Simulation summary

Sr3LaIr8 [R3m] was studied in r²SCAN, where its magnetic moment equals 0.13 μB per atom.
Within r²SCAN, Fe4CoRh [C2/m] is found to have a magnetic moment of 2.41 μB per atom.
Ni2RhCu6 [P-6m2] was studied in r²SCAN, where its magnetic moment equals 0.00 μB per atom.
CrV2S4 [C2/m] was studied in r²SCAN, where its magnetic moment equals 0.00 μB per atom.
Within r²SCAN+rVV10, Ti5Te6Se2 [C2/m] is found to have a magnetic moment of 0.00 μB per atom.
NaBa3PdO6 [R-3c] was studied in r²SCAN, where its magnetic moment equals 0.09 μB per atom.
CoMnAlO4 [P4122] was studied in r²SCAN+U, where its magnetic moment equals 0.00 μB per atom.
Within r²SCAN, YTiFe11C [Imm2] is found to have a magnetic moment of 1.80 μB per atom.
wurtzite MnSe was studied in r²SCAN, where its magnetic moment equals 0.00 μB per atom.
Mn2NbAl [P4/mmm] was studied in r²SCAN, where its magnetic moment equals 1.08 μB per atom.
Within r²SCAN, Eu2Mo3O12 [Pba2] is found to have a magnetic moment of 0.71 μB per atom.
Fe3V2W(PO4)6 [R3] was studied in r²SCAN+U, where its magnetic moment equals 0.11 μB per atom.
Within r²SCAN+rVV10, Cs2Pb2UTe6 [C2/m] is found to have a magnetic moment of 0.00 μB per atom.
Nb6VAu [Cmmm] was studied in r²SCAN, where its magnetic moment equals 0.08 μB per atom.
V13Mo2 [P-1] was studied in r²SCAN, where its magnetic moment equals 0.08 μB per atom.
Within r²SCAN, Sc4AuC2S [P-6m2] is found to have a magnetic moment of 0.07 μB per atom.
Within r²SCAN+U, Fe2Pd(P2O7)2 [P21/c] is found to have a magnetic moment of 0.00 μB per atom.
Within r²SCAN+rVV10, Ce4N2Te3 [C2/m] is found to have a magnetic moment of 0.00 μB per atom.
Within r²SCAN, USbS [P4/nmm] is found to have a magnetic moment of 0.94 μB per atom.
VNiPt3 [C2/c] was studied in r²SCAN, where its magnetic moment equals 0.00 μB per atom.
FrK2PtO2 [Pnnm] was studied in r²SCAN, where its magnetic moment equals 0.17 μB per atom.
Within r²SCAN, Ta2Mn21C6 [Fmm2] is found to have a magnetic moment of 0.97 μB per atom.
Hf2Mn3Al [R-3m] was studied in r²SCAN, where its magnetic moment equals 0.00 μB per atom.
Na3Mn3TaSe8 [R-3m] was studied in r²SCAN, where its magnetic moment equals 0.87 μB per atom.
Ti6Rh5Ga [Immm] was studied in r²SCAN, where its magnetic moment equals 0.00 μB per atom.
Within r²SCAN+U, Ba2V5O9 [P4/mmm] is found to have a magnetic moment of 0.00 μB per atom.
CrMn3Pd12 [P4/mmm] was studied in r²SCAN, where its magnetic moment equals 0.00 μB per atom.
Within r²SCAN, Ni5Pd7 [C2/m] is found to have a magnetic moment of 0.57 μB per atom.
MnFe6Co [R-3m] was studied in r²SCAN, where its magnetic moment equals 2.68 μB per atom.
Li4AgCu3F12 [Im-3] was studied in r²SCAN, where its magnetic moment equals 0.10 μB per atom.
Within r²SCAN, LaYMn4Ge4 [P4/mmm] is found to have a magnetic moment of 0.00 μB per atom.
Cs2Au2NpTe4 [C2/m] was studied in r²SCAN+rVV10, where its magnetic moment equals 0.37 μB per atom.